First-principles data

otherwise H-terminated Si(111), band of the antisymmetric deformation of BH3 bonded to Si (the higher in wavenumber of 2 such; one mode per cell) at the reacting site after the step B2H6(g) → BH3* + BH3(g) (at two neighbouring top atoms (bare Si and bare Si)), cell covering 1.2 square nanometres / rev-vdW-DF2 (remark: not checked against measurements; the product may have lower forms) / IR intensity per cell with the field normal to the surface: 0.1 km/mol
a-SiO₂ (4.1 OH/nm²), band of the antisymmetric deformation of CH3 bonded to O (2 modes per cell) at the reacting site after the step O-H* + SiMe3(OMe) → O-SiMe2(OMe)* + CH4, cell covering 1.5 square nanometres / r2SCAN+rVV10 (remark: not checked against measurements; one small patch, and a learned potential made the glass; the product may have lower forms) / IR intensity per cell with the field normal to the surface: 4.5 km/mol
NH₂/NH-terminated β-Si₃N₄(0001) (6.0 NH₂ nm⁻², 6.0 NH nm⁻²), band of the rock of CH3 bonded to Si (the lower in wavenumber of 2 such; one mode per cell) at the reacting site after the step N-H* + SiMe2(NMe2)2 → N-SiMe2(NMe2)* + HNMe2, cell covering 1.5 square nanometres / r2SCAN+rVV10 (remark: not checked against measurements; the product may have lower forms) / IR intensity per cell with the field normal to the surface: 0.0 km/mol
a-InGaZnO₄ (6.9 OH/nm²), band of the symmetric Si-Cl stretch of Cl bonded to Si (the 2nd highest in wavenumber of 3 such; one mode per cell) at the reacting site before the step O-Si(SiCl3)Cl2* + H2O → O-Si(SiCl3)Cl(OH)* + HCl (earlier: Si2Cl6 binds at O-H and loses Cl as HCl; SiCl3 = trichlorosilyl), cell covering 1.2 square nanometres / DFT-PBEsol (remark: not checked against measurements; one small patch, and a learned potential made the glass; rough, from few k-points) / in-plane IR intensity per cell (x + y): 210 km/mol
pristine Ru(0001), band of the antisymmetric C-H stretch of CH3 bonded to N (2 modes per cell) at the reacting site after the step SiMe3* → SiMe2* + Me* (earlier: SiMe3(NMe2) dissociates at its bond to NMe2), cell covering 1.0 square nanometres / DFT-PBEsol (remark: not checked against measurements; the product may have lower forms) / IR intensity per cell with the field normal to the surface: 0.9 km/mol